{"formula": "cubic Li6PO5I", "sg": "No. 216", "case": "(001) in-plane biaxial strain of +3%, no out-of-plane cell relaxation", "xc": "GW (G₀W₀@HSE06)", "calculated lowest direct bandgap [eV]": 7.995}
{"formula": "trigonal CsTlZn2P2", "sg": "No. 164", "xc": "PBEsol", "remark": "doubtful", "static dielectric constant κ": 21.4}
{"formula": "monoclinic Cu2Sn2Te3", "sg": "No. 14", "case": "at 2 GPa", "xc": "PBEsol", "DOS within ~0.4 eV of EF [states/eV per atom]": 0.314}
{"formula": "trigonal W2VCo2Si4", "sg": "No. 156", "xc": "PET-OMat-S (machine-learned potential)", "V/N [Å³ per atom]": 14.7}
{"formula": "monoclinic VSn2Se6", "sg": "No. 12", "xc": "vdW-DF-C09", "DOS within ~0.2 eV of EF [states/eV per atom]": 0.540, "spin polarization near EF [%]": 70.39, "largest local magnetic moment (spin contribution) [μ_B]": 1.286}
{"formula": "hexagonal InGaS3", "sg": "No. 169", "case": "under biaxial strain of -2% in the (0001) plane", "xc": "HSE06", "V/N [Å³ per atom]": 23.5}
{"formula": "tetragonal CaCu2Si2", "sg": "No. 139", "xc": "PBEsol", "DOS within ~0.2 eV of EF [states/eV per atom]": 0.301}
{"formula": "hexagonal FeCoPt", "sg": "No. 194", "xc": "EAM (force field)", "remark": "without LO-TO splitting", "ω_max(Γ) [cm-1]": 318}